Calculated properties

AlMnHo [Imma]
functional: r2SCAN
remark: 4f levels left out
computed band-gap energy: 0.00 eV

BaSr4O5 [R-3m]
functional: DD-r2SCANH with spin-orbit coupling
computed band-gap energy: 5.42 eV

Ba5Sb2O2 [P4/mmm]
functional: evGW0
computed band-gap energy: 1.36 eV

BeCdTe2 [I-42d]
functional: HSE06
computed band-gap energy: 2.72 eV

W2Ba3O9 [R-3c]
functional: r2SCAN+rVV10
computed band-gap energy: 3.92 eV

Sr8As5I [I-4]
functional: r2SCAN+rVV10
computed band-gap energy: 1.91 eV

Mn4Si7 [P-4c2]
functional: HSE06
computed band-gap energy: 0.94 eV
experiment: band gap = 0.6 eV (from intrinsic conduction above 500 C, compositions MnSi1.73 to MnSi1.75)

CaCN2 (calcium cyanamide) [R-3m], start: r²SCAN
functional: GW (G0W0 from r2SCAN)
computed band-gap energy: 5.90 eV

Y3GeO7 [C2221]
functional: r2SCAN
computed band-gap energy: 0.41 eV

Dy2ZnS4 [Pnma]
functional: HSE06
remark: 4f levels left out
computed band-gap energy: 3.28 eV
experiment: Dy2ZnS4 (orthorhombic): band gap = 3.1 eV

InHgCuTe3 [Cm]
functional: HSE06
computed band-gap energy: 0.55 eV

LaKO2 [R-3m]
functional: HSE06
computed band-gap energy: 5.24 eV

Cd3TeSe2 [Fdd2]
functional: r2SCAN+rVV10
computed band-gap energy: 0.97 eV

VGaMgO4 [P4_122]
functional: r2SCAN+U
computed band-gap energy: 1.48 eV

SiS (silicon monosulfide) [Cmc2_1]
functional: HSE06
computed band-gap energy: 0.83 eV

sillenite-type Bi12GeO20
functional: HSE06
computed band-gap energy: 3.57 eV
experiment: optical gap = 3.0 eV (absorption edge, approximate)

In8SbP7 [F-43m]
functional: HSE06
computed band-gap energy: 0.83 eV

Ta6Zr6N [Fd-3m], NM calculation
functional: r2SCAN
computed band-gap energy: 0.00 eV

AuBi24Sb7S48 [P1]
functional: HSE06
computed band-gap energy: 1.21 eV

Ga4SiO8 [C2/m]
functional: HSE06
computed band-gap energy: 4.60 eV

KHg(OCN)3 [Pnma]
functional: DD-r2SCANH with spin-orbit coupling
computed band-gap energy: 6.78 eV

Mg4Al6O13 [I-43m]
functional: HSE06
computed band-gap energy: 5.60 eV

AgIn2SbTe2 [Cm]
functional: r2SCAN+rVV10
computed band-gap energy: 0.27 eV

InZnGeAs3 [Cm]
functional: r2SCAN
computed band-gap energy: 0.00 eV

CaAl2Sb2O7 [R32]
functional: HSE06
computed band-gap energy: 4.25 eV

AsSe2 [C2/m]
functional: HSE06
computed band-gap energy: 0.96 eV

Zn2Fe [I4/mmm]
functional: r2SCAN
computed band-gap energy: 0.00 eV

Zr7GeMo4O48P8 [P1]
functional: HSE06
computed band-gap energy: 4.80 eV

PbZnIn2O6 [R3]
functional: HSE06
computed band-gap energy: 1.87 eV

As4S4 (tetraarsenic tetrasulfide) [C2/c]
functional: r2SCAN+rVV10
computed band-gap energy: 1.86 eV
experiment: As4S4 (α-realgar, P21/c): band gap = 2.4 eV

Bi4O4Se3 [Amm2]
functional: HSE06
computed band-gap energy: 1.24 eV

UYTe6 [Amm2]
functional: r2SCAN+rVV10
computed band-gap energy: 0.00 eV